C4H18N2O9P2Zn (P-1) by r²SCAN+rVV10 shifted to the HSE06 gap → refractive index for 589 nm light polarised at an angle of 46° to the a-axis 1.54, 589 nm refractive index for polarization 43° off the c-axis 1.56, principal refractive index at 589 nm (34° from b) 1.56
Ca1 Fe2 O8 P2 (C2/c) by r²SCAN+U shifted to the HSE06 gap → refractive index nb at 589 nm 1.72, refractive index for 589 nm light polarised at an angle of 43° to the a-axis 1.72, 589 nm refractive index for polarization 15° off the c-axis 1.74
O6 Os2 Zn1 (P42/mnm) by r²SCAN shifted to the HSE06 gap → ordinary refractive index at 589 nm 3.97, refractive index n in the crystallographic c direction at λ = 589 nm 5.34
C5H11O6P (P-1) by r²SCAN+rVV10 shifted to the HSE06 gap → refractive index for 589 nm light polarised at an angle of 42° to the a-axis 1.52, 589 nm refractive index for polarization 23° off the c-axis 1.53, principal refractive index at 589 nm (32° from b) 1.58
Ba1 Ge2 N2 O2 (Pbcn) by r²SCAN shifted to the HSE06 gap → refractive index n along [100] at λ = 589 nm 2.00, refractive index nb at 589 nm 1.97, refractive index n in the crystallographic c direction at λ = 589 nm 2.00
Br4 Ca1 Eu1 (P2/m) by r²SCAN+rVV10 shifted to the HSE06 gap → RI (589 nm, ⊥ bc plane) 1.74, refractive index n in the crystallographic c direction at λ = 589 nm 1.79, refractive index nb at 589 nm 1.81
Bi1 Na1 O8 Se2 (C2/m) by r²SCAN shifted to the HSE06 gap → refractive index for 589 nm light polarised at an angle of 12° to the a-axis 1.83, refractive index nb at 589 nm 1.84, 589 nm refractive index for polarization 12° off the c-axis 1.88
CaSn(AsO4)2 (C2/m) by r²SCAN shifted to the HSE06 gap → refractive index nb at 589 nm 1.76, refractive index for 589 nm light polarised at an angle of 13° to the a-axis 1.76, 589 nm refractive index for polarization 12° off the c-axis 1.81
PbCl2-type ThS2 (Pnma) by r²SCAN shifted to the HSE06 gap → refractive index n along [100] at λ = 589 nm 3.05, refractive index nb at 589 nm 3.10, refractive index n in the crystallographic c direction at λ = 589 nm 3.07
Hf1 Na3 S8 Sm3 (R-3m) by r²SCAN shifted to the HSE06 gap → ordinary refractive index at 589 nm 2.49, refractive index n in the crystallographic c direction at λ = 589 nm 2.26
Br2 Cd1 Cl2 Tl2 (Ama2) by r²SCAN shifted to the HSE06 gap with spin–orbit coupling → refractive index n along [100] at λ = 589 nm 2.16, refractive index nb at 589 nm 2.12, refractive index n in the crystallographic c direction at λ = 589 nm 2.14
PtS6Br2 (P-1) by r²SCAN+rVV10 shifted to the HSE06 gap → refractive index for 589 nm light polarised at an angle of 3° to the a-axis 2.31, 589 nm refractive index for polarization 24° off the c-axis 2.77, principal refractive index at 589 nm (49° from b) 2.91
Ag2 F8 Zn3 (C2/m) by r²SCAN shifted to the HSE06 gap → 589 nm refractive index for polarization 25° off the c-axis 1.57, refractive index for 589 nm light polarised at an angle of 23° to the a-axis 1.58, refractive index nb at 589 nm 1.60
I1 K1 O6 Ru1 (P312) by r²SCAN shifted to the HSE06 gap → ordinary refractive index at 589 nm 2.77, refractive index n in the crystallographic c direction at λ = 589 nm 1.89
GaH2P3O10·2H2O (P2/c) by r²SCAN+rVV10 shifted to the HSE06 gap → 589 nm refractive index for polarization 12° off the c-axis 1.54, refractive index for 589 nm light polarised at an angle of 18° to the a-axis 1.56, refractive index nb at 589 nm 1.57
La(CO3)(OH) (P212121) by r²SCAN shifted to the HSE06 gap → refractive index n along [100] at λ = 589 nm 1.77, refractive index nb at 589 nm 1.71, refractive index n in the crystallographic c direction at λ = 589 nm 1.75